Compound	System	Functional	Remark	Result
bare TiN(100)	reaction [C3H7O]* + Ru(tmm)(CO)3 → [C3H7O]Ru(tmm)(CO)2* + CO (Ru(tmm)(CO)3 = tricarbonyl(trimethylenemethane)ruthenium) at a full inhibitor layer of isopropanol (bound by iPrOH → C3H7O* + ½ H2; 5.0 per nm²), 1.78 nm² cell, gas at 10 Pa	transition-state theory on r2SCAN+rVV10	not checked against measurements; from a constrained structure, not a true saddle; with estimated vibrations	log10 of the prefactor of the reaction from the adsorbed state in s⁻¹ (250 °C) 11.3; log10 of the rate constant of the reaction from the adsorbed state in s⁻¹ (250 °C) -47.1
Ru (0001), bare	reaction Hf(NMe2)4 → Hf(NMe2)3* + NMe2* (Hf(NMe2)4 = tetrakis(dimethylamido)hafnium) at a full inhibitor layer of 1,2-ethanedithiol (bound by ethanedithiol → C2H5S2* + ½ H2; 3.2 per nm²), less one molecule per cell,, 1.57 nm² surface unit cell, gas-phase pressure of 10 Pa	transition-state theory on r2SCAN+rVV10	not checked against measurements; an unconfirmed saddle; the inhibitors move aside, over an unknown barrier; with estimated vibrations	log10 of the prefactor of the reaction from the adsorbed state in s⁻¹ (250 °C) 8.6; log10 of the rate constant of the reaction from the adsorbed state in s⁻¹ (250 °C) 0.0
W (110), bare	reaction MoCp2H2 → C10H11Mo* + H* (by C-H scission; MoCp2H2 = bis(cyclopentadienyl)dihydridomolybdenum) at a full inhibitor layer of aniline (bound by aniline → C6H6N* + ½ H2; 2.7 per nm²), 1.48 nm² surface unit cell, gas-phase pressure of 10 Pa	transition-state theory on r2SCAN+rVV10	not checked against measurements; an unconfirmed saddle; the inhibitors move aside, over an unknown barrier; with estimated vibrations	log10 of the prefactor of the reaction from the adsorbed state in s⁻¹ (250 °C) 12.2; log10 of the rate constant of the reaction from the adsorbed state in s⁻¹ (250 °C) 1.5
amorphous SiO2 with 4.1 OH per nm²	reaction O-H* + Ru(acac)3 → O-Ru(acac)2* + Hacac (Ru(acac)3 = tris(acetylacetonato)ruthenium) at a full inhibitor layer of (dimethylamino)trimethylsilane (bound by SiMe3(NMe2) + H* → SiC3H9* + C2H7N; 2.8 per nm²), less one molecule per cell,, 1.45 nm² cell, gas at 10 Pa	transition-state theory on r2SCAN+rVV10	not checked against measurements; crowded by its periodic images; from a constrained structure, not a true saddle; one patch of a glass that a learned potential made; the slab has a lower form; the top may be a constrained point on the way into the layer; with estimated vibrations	log10 of the prefactor of the reaction from the adsorbed state in s⁻¹ (250 °C) 11.0; log10 of the rate constant of the reaction from the adsorbed state in s⁻¹ (250 °C) -4.7
Cu (111), bare	reaction Cu(hfac)2 → Cu(hfac)* + hfac* (Cu(hfac)2 = bis(hexafluoroacetylacetonato)copper) at a full inhibitor layer of aniline (bound by aniline → C6H6N* + ½ H2; 5.4 per nm²), 1.48 nm² surface unit cell, gas-phase pressure of 10 Pa	transition-state theory on r2SCAN+rVV10	not checked against measurements; a lower path may exist; an inhibitor lifts off the surface, over an unknown barrier; crowded by its periodic images; from a constrained structure, not a true saddle; includes a rearrangement of the surface; the inhibitors move aside, over an unknown barrier; with estimated vibrations	log10 of the prefactor of the reaction from the adsorbed state in s⁻¹ (250 °C) 14.0; log10 of the rate constant of the reaction from the adsorbed state in s⁻¹ (250 °C) -48.2
a-Si₃N₄ surface bearing 4.3 NH₂ groups and 4.3 NH groups per nm²	reaction Ru(tmm)(CO)3 → Ru(tmm)(CO)2* + CO (Ru(tmm)(CO)3 = tricarbonyl(trimethylenemethane)ruthenium) at a full inhibitor layer of pinacolborane (bound by HBpin + H* → BC6H12O2* + H2; 1.7 per nm²), 1.16 nm² surface unit cell, gas-phase pressure of 10 Pa	transition-state theory on r2SCAN+rVV10	not checked against measurements; from a constrained structure, not a true saddle; its edge-sharing tetrahedra may be unusually reactive; one patch of a glass that a learned potential made; the constraint may raise the top; the slab has a lower form; with estimated vibrations	log10 of the prefactor of the reaction from the adsorbed state in s⁻¹ (250 °C) 13.5; log10 of the rate constant of the reaction from the adsorbed state in s⁻¹ (250 °C) -15.6
Co (0001), bare	reaction Mo(NtBu)2(NMe2)2 → C12H29MoN4* + H* (by C-H scission; Mo(NtBu)2(NMe2)2 = bis(tert-butylimido)bis(dimethylamido)molybdenum), 1.47 nm² surface unit cell, gas-phase pressure of 10 Pa	transition-state theory on r2SCAN+rVV10	this method missed its lab check on sticking probabilities; with estimated vibrations	log10 of the prefactor of the reaction from the adsorbed state in s⁻¹ (250 °C) 12.1; log10 of the rate constant of the reaction from the adsorbed state in s⁻¹ (250 °C) 6.3
amorphous WO₃ with an OH density of 4.1 nm⁻², as a model of native W oxide	reaction Mo(MeCp)(CO)2(NO) → Mo(CO)2(NO)* + MeCp* (Mo(MeCp)(CO)2(NO) = dicarbonyl(methylcyclopentadienyl)(nitrosyl)molybdenum), 1.46 nm² surface unit cell, gas-phase pressure of 10 Pa	transition-state theory on r2SCAN+rVV10	this method missed its lab check on sticking probabilities; from a constrained structure, not a true saddle; one patch of a glass that a learned potential made; with estimated vibrations	log10 of the prefactor of the reaction from the adsorbed state in s⁻¹ (250 °C) 12.6; log10 of the rate constant of the reaction from the adsorbed state in s⁻¹ (250 °C) -0.4
amorphous MoO₃ with 4.1 OH/nm² (model of the native oxide on Mo)	reaction Ru(tmm)(CO)3 → Ru(tmm)(CO)2* + CO (Ru(tmm)(CO)3 = tricarbonyl(trimethylenemethane)ruthenium) at a full inhibitor layer of (dimethylamino)trimethylsilane (bound by SiMe3(NMe2) + H* → SiC3H9* + C2H7N; 2.7 per nm²), less one molecule per cell,, 1.46 nm² surface unit cell, gas-phase pressure of 10 Pa	transition-state theory on r2SCAN+rVV10	not checked against measurements; a structure isn't fully relaxed; from a constrained structure, not a true saddle; one patch of a glass that a learned potential made; with estimated vibrations	log10 of the prefactor of the reaction from the adsorbed state in s⁻¹ (250 °C) 14.0
OH-terminated amorphous HfO₂ (6.7 OH nm⁻²)	reaction Ru(acac)3 → Ru(acac)2* + acac* (Ru(acac)3 = tris(acetylacetonato)ruthenium), 2.39 nm² surface unit cell, gas-phase pressure of 10 Pa	transition-state theory on r2SCAN+rVV10	this method missed its lab check on sticking probabilities; a higher saddle may lie on the way; a lower path may exist; one patch of a glass that a learned potential made; the saddle covers only part of the step; with estimated vibrations	log10 of the prefactor of the reaction from the adsorbed state in s⁻¹ (250 °C) 12.8; log10 of the rate constant of the reaction from the adsorbed state in s⁻¹ (250 °C) -3.9
OH-terminated amorphous InGaZnO₄ (6.9 OH nm⁻²)	reaction O-H* + Hf(MeCp)2Me(OMe) → O-Hf(MeCp)2(OMe)* + CH4 (Hf(MeCp)2Me(OMe) = methoxo(methyl)bis(methylcyclopentadienyl)hafnium), 1.16 nm² surface unit cell, gas-phase pressure of 10 Pa	transition-state theory on r2SCAN+rVV10	this method missed its lab check on sticking probabilities; one patch of a glass that a learned potential made; the slab has a lower form	log10 of the prefactor of the reaction from the adsorbed state in s⁻¹ (250 °C) 12.7; log10 of the rate constant of the reaction from the adsorbed state in s⁻¹ (250 °C) 8.0
Si(100)-(2×1), with one OH and one H on each dimer, and every OH on the same side of the row	reaction Si-H* + MoCl5 → Si-MoCl4* + HCl, 1.18 nm² cell, gas at 10 Pa	transition-state theory on r2SCAN+rVV10	this method missed its lab check on sticking probabilities; a lower path may exist; a lower, reacted state exists; includes a surface proton's move; with estimated vibrations	log10 of the prefactor of the reaction from the adsorbed state in s⁻¹ (250 °C) 14.9; log10 of the rate constant of the reaction from the adsorbed state in s⁻¹ (250 °C) 1.2
Mo (110), bare	reaction Mo(CO)6 → Mo(CO)5* + CO* at a full inhibitor layer of acetic acid (bound by AcOH → C2H3O* + O* + ½ H2; 3.9 per nm²), 1.54 nm² surface unit cell, gas-phase pressure of 10 Pa	transition-state theory on r2SCAN+rVV10	not checked against measurements; from a constrained structure, not a true saddle; other bonds change too; with estimated vibrations	log10 of the prefactor of the reaction from the adsorbed state in s⁻¹ (250 °C) 9.0; log10 of the rate constant of the reaction from the adsorbed state in s⁻¹ (250 °C) 0.0
hydroxylated hexagonal La₂O₃(0001) slab with a surface OH concentration of 10.0 nm⁻²	reaction O-H* + Hf(NMe2)4 → O-Hf(NMe2)3* + HNMe2 (Hf(NMe2)4 = tetrakis(dimethylamido)hafnium) at a full inhibitor layer of butanethiol (bound by BuSH + OH* → C4H9S* + H2O; 5.8 per nm²), 1.20 nm² surface unit cell, gas-phase pressure of 10 Pa	transition-state theory on r2SCAN+rVV10	not checked against measurements; from a constrained structure, not a true saddle; the slab has a lower form; the surface has many forms, and lower ones may exist; with estimated vibrations	log10 of the prefactor of the reaction from the adsorbed state in s⁻¹ (250 °C) 7.2; log10 of the rate constant of the reaction from the adsorbed state in s⁻¹ (250 °C) -95.7
Cu₂O(100) surface bearing 5.6 bridging OH groups per nm², representing the native oxide of copper	reaction Si(nPr)(OMe)3 → Si(nPr)(OMe)2* + OMe* (with one of the surface's OH pulled off it and onto the Si in the product's settled form, so that the unit has no bond to the surface; Si(nPr)(OMe)3 = trimethoxy(propyl)silane), 1.43 nm² surface unit cell, gas-phase pressure of 10 Pa	transition-state theory on r2SCAN+rVV10	this method missed its lab check on sticking probabilities; a lower path may exist; with estimated vibrations	log10 of the prefactor of the reaction from the adsorbed state in s⁻¹ (250 °C) 10.7; log10 of the rate constant of the reaction from the adsorbed state in s⁻¹ (250 °C) 0.8